Simulation summary

crystal & symmetry & method & remark & ΔH$_f$ [eV atom⁻¹] \\
\hline
intermetallic Ti$_2$ZrZn$_3$ & P4/mmm & rev-vdW-DF2 & doubtful: it includes the strain energy of another functional's geometry & -0.2 \\
SiC3O8 & C2 & N12 & doubtful: it includes the strain energy of another functional's geometry & -1.4 \\
intermetallic Pd$_2$AuZn$_3$ & P4/mmm & DFT-HSE06 & - & -0.6 \\
cobalt tin silicide (Co$_2$Sn$_2$Si) & P$\bar{3}$m1 & r2SCAN-L & - & 0.0 \\